At the PET-MAD-S 1.6 (machine-learned potential) level, lead tin oxide (PbSnO₃) [Amm2] (under biaxial strain of +0.75% in the (010) plane) shows an energy relative to the unstrained cell of 1.279 meV/atom and a mean in-plane stress, positive in tension of 1.900 GPa. According to DFT (PBEsol), the Pd-Au-Sn compound PdAuSn₈ [C222] (under biaxial strain of -1% in the (001) plane) (remark: doubtful) has an energy relative to the unstrained cell of 1.925 meV/atom. At the SevenNet-l3i5 (machine-learned potential) level, indium scandium zinc oxide (InScZnO₄) [R3m] (uniaxial strain ∥ [112̄0]: -1%) shows an energy relative to the unstrained cell of 0.549 meV/atom and a uniaxial stress, positive in tension of -1.345 GPa. According to DFT (PBEsol), CdZn5S6 [P3m1] (-1.5% biaxial strain in the (0001) plane) has an energy relative to the unstrained cell of 4.319 meV/atom and a mean in-plane stress, positive in tension of -2.198 GPa. According to DFT (PBEsol), the Ti-Al compound TiAl [P4/nmm] (uniaxial strain ∥ [110]: +1%) (remark: doubtful) has an energy relative to the unstrained cell of 0.396 meV/atom. At the DFT (PBEsol) level, AgIn5S8 [F-43m] (+2% biaxial strain in the (001) plane, other dimensions held) shows an energy relative to the unstrained cell of 7.655 meV/atom and a mean in-plane stress, positive in tension of 2.731 GPa. At the CHGNet 0.3.0 (machine-learned potential) level, rutile HfO₂ (under biaxial strain of +0.8% in the (001) plane) shows an energy relative to the unstrained cell of 1.585 meV/atom and a mean in-plane stress, positive in tension of 2.607 GPa. At the MACE-MPA-0 (machine-learned potential) level, the Pt-Zn-Ag compound Pt₂ZnAg [P4/mmm] (under biaxial strain of -3% in the (001) plane, other dimensions fixed) shows an energy relative to the unstrained cell of 33.10 meV/atom and a mean in-plane stress, positive in tension of -12.43 GPa. At the DFT (PBE) level, wurtzite ZnSe (under biaxial strain of +2% in the (0001) plane, other dimensions fixed) shows an energy relative to the unstrained cell of 7.100 meV/atom and a mean in-plane stress, positive in tension of 2.479 GPa. At the DFT (PBEsol) level, bismuth nickel oxide (BiNiO₃) [R3c] (under biaxial strain of -1% in the (0001) plane) shows an energy relative to the unstrained cell of 2.273 meV/atom and a mean in-plane stress, positive in tension of -3.049 GPa. At the SevenNet-0 (machine-learned potential) level, indium sulfide (InS) [I4/mcm] (uniaxial ε_[001] = +1.5%, ε⊥ = 0) shows an energy relative to the unstrained cell of 1.198 meV/atom and a uniaxial stress, positive in tension of 0.982 GPa. According to PET-OMat-S (machine-learned potential), the Co-Ni-Cu compound Co₂NiCu₂ [P3m1] (uniaxial strain ∥ [0001]: -1.5%) has an energy relative to the unstrained cell of 2.061 meV/atom and a uniaxial stress, positive in tension of -3.943 GPa. According to MEAM (force field), the Pd-Cu compound PdCu₅ [C2/m] (under biaxial strain of +1.6% in the (010) plane) has an energy relative to the unstrained cell of 4.182 meV/atom and a mean in-plane stress, positive in tension of 3.440 GPa. At the GFN1-xTB (tight binding) level, titanium oxide (TiO₂) [Fd3̄m] (under biaxial strain of +2.4% in the (001) plane) shows an energy relative to the unstrained cell of 4.245 meV/atom and a mean in-plane stress, positive in tension of 1.351 GPa. According to MACE-MPA-0 (machine-learned potential), Li₆O₂ClBr [P4/mmm] (under biaxial strain of +2% in the (001) plane) has an energy relative to the unstrained cell of 3.206 meV/atom and a mean in-plane stress, positive in tension of 1.987 GPa. According to DFT (PBEsol), Ga₄PN₃ [P4̄3m] (under biaxial strain of +1% in the (111) plane) has an energy relative to the unstrained cell of 2.479 meV/atom and a mean in-plane stress, positive in tension of 3.102 GPa. According to SevenNet-0 (machine-learned potential), VMo₃Ge₄Si₄ [Imm2] (under biaxial strain of +1.2% in the (001) plane) has an energy relative to the unstrained cell of 3.511 meV/atom and a mean in-plane stress, positive in tension of 3.247 GPa. At the DFT (LDA) level, Hg2CdTe3 [C2] (+2.4% biaxial strain in the (001) plane, other dimensions held) shows an energy relative to the unstrained cell of 7.131 meV/atom and a mean in-plane stress, positive in tension of 1.563 GPa. At the DFT (PBE) level, gallium indium oxide (GaInO₃) [R3c] (under biaxial strain of -1.5% in the (0001) plane) shows an energy relative to the unstrained cell of 6.280 meV/atom and a mean in-plane stress, positive in tension of -5.657 GPa. According to rigid-ion Morse (force field), magnesium zinc oxide (MgZn₅O₆) [P3m1] (uniaxial ε_[11̄00] = +2%, ε⊥ = 0) has an energy relative to the unstrained cell of 2.941 meV/atom and a uniaxial stress, positive in tension of 3.994 GPa. At the DFT (LDA) level, rock-salt PbSe [Fm-3m] (-3% uniaxial strain along [111], other dimensions held) shows an energy relative to the unstrained cell of 6.010 meV/atom and a uniaxial stress, positive in tension of -2.522 GPa. At the DFT (PBE) level, InGaSe2 [I222] (-2% biaxial strain in the (001) plane) shows an energy relative to the unstrained cell of 4.235 meV/atom and a mean in-plane stress, positive in tension of -1.251 GPa. At the WC level, low quartz (SiO₂) (under biaxial strain of +1% in the (0001) plane) shows an energy relative to the unstrained cell of 0.527 meV/atom and a mean in-plane stress, positive in tension of 0.720 GPa. At the GFN1-xTB (tight binding) level, MoSSe [P6̄m2] (under biaxial strain of -2% in the (0001) plane) (remark: doubtful: it relaxed to a cell whose proportions differ from the given one's by over 8%) shows an energy relative to the unstrained cell of 8.298 meV/atom and a mean in-plane stress, positive in tension of -3.627 GPa.